DFT results

[r²SCAN+rVV10] a-SiO2 at a surface coverage of 4.1 OH/nm², reaction O-H* + O-Al(acac)2* → (O)2Al(acac)* + Hacac (later ligand exchange; following O-H* + Al(acac)3 → O-Al(acac)2* + Hacac; the grafted Al is bonded to one O of the surface), 1.45 nm² cell (remark: this method missed its lab check on barriers; may be largely strain; one patch of a glass that a learned potential made): activation barrier = 1.36 eV, reverse barrier (from the adsorbed products) = 0.28 eV, overall barrier (largest rise from any state to a later one, desorption included) = 1.91 eV
[r²SCAN+rVV10] Ge(001)-(2×1):Cl, reaction GeCl2(g) + Cl* → GeCl3* (insertion in a surface bond) at a surface Ge atom, 2.56 nm² cell (remark: not checked against measurements): activation barrier (from the adsorbed state) = 0.46 eV, transition-state energy (relative to the separated reactants) = 0.12 eV, reverse barrier = 1.01 eV, overall barrier (largest rise from any state to a later one) = 0.46 eV
[rev-vdW-DF2 on r²SCAN+rVV10 geometries] non-crystalline TiO2, reaction Ti-O + CH3OH → Ti-OCH3 + H-O of one molecule with one Ti-O bond, at one 1.84 Å bond picked for a low transition state, with the attacked Ti bonded to 6 O, and the leaving O to 2 Ti at an angle of 101° to the bond (remark: barely checked against measurements; a learned potential made the glass; other bonds change too; probably about 0.2 eV too low, to judge by coupled cluster on molecules; the search is unsure in glasses with a metal): activation barrier (from the molecule's lowest state beside the bond) = 0.30 eV
[r²SCAN+rVV10] fluorinated (111) surface of cubic bixbyite In2O3, 3.4 F atoms/nm², ligand transfer F* + Al(CH3)3 → CH3* + AlF(CH3)2, which hands CH3 to a top In atom (originally bonded to 3 O and 3 F; already with 1 CH3 in place of as many F), 1.78 nm² cell (remark: this method missed its lab check on barriers; a higher saddle may lie on the way; other bonds change too; the barrier may be largely the molecule's release from another site; the reagent may bind far more strongly at the surface's O): activation barrier (from the adsorbed state) = 1.32 eV, overall barrier (largest rise from any state to a later one, desorption included) = 2.57 eV
[ωB97M-V//r²SCAN+rVV10] LaF3(0001) slab, ligand transfer F* + AlCl(CH3)2 → Cl* + AlF(CH3)2, which hands Cl to a top La atom (originally bonded to 9 F; already with 1 Cl in place of as many F), 1.33 nm² cell (remark: r2SCAN+rVV10 missed its lab check on barriers; a higher saddle may lie on the way; a lower path may exist; other bonds change too; the products lie above the transition state; the saddle covers only part of the step; the saddle may be that of another motion): activation barrier (from the adsorbed state) = 0.34 eV, transition-state energy (relative to the separated reactants) = -1.51 eV
[r²SCAN+rVV10] H-terminated Si(100)-(2×1) (one H per dimer atom), etch step (*Si)2(*SiH)Si• + CF4(g) → (*Si)2(*SiH)SiF + CF3(g) (the dangling bond taking F from CF4), 1.18 nm² cell (remark: this method missed its lab check on barriers; semilocal DFT tends to lower or remove radicals' barriers): activation barrier (from the adsorbed state) = 1.31 eV, transition-state energy (relative to the separated reactants) = 1.13 eV, reverse barrier (from the adsorbed products) = 1.57 eV, overall barrier (largest rise from any state to a later one, desorption included) = 1.31 eV
[ωB97M-V//r²SCAN+rVV10] Ge(001)-(2×1):H, reaction Ga(CH3)3(g) + H* → Ga(CH3)2* + CH4(g) (exchange with a surface group; the two bonds swap partners) at a surface Sn atom next to Ge, 2.56 nm² cell (remark: not checked against measurements): activation barrier (from the adsorbed state) = 1.09 eV, transition-state energy (relative to the separated reactants) = 0.52 eV, reverse barrier (from the adsorbed products) = 1.88 eV, overall barrier (largest rise from any state to a later one, desorption included) = 1.09 eV
[HSE06-D3(BJ)//r²SCAN+rVV10] β-Si3N4(0001) with 6.0 NH2 and 6.0 NH per nm², reaction N-AlMe(OiPr)* + N2H4 → N-Al(OiPr)(NHNH2)* + CH4 (co-reactant's ligand exchange; following N-H* + AlMe2(OiPr) → N-AlMe(OiPr)* + CH4; the grafted Al is bonded to one N and two NH2 of the surface), 1.50 nm² cell (remark: r2SCAN+rVV10 missed its lab check on barriers; a lower path may exist): activation barrier (largest rise from a minimum to a saddle) = 1.30 eV, transition-state energy (relative to the separated reactants) = 0.76 eV, reverse barrier (from an intermediate) = 2.01 eV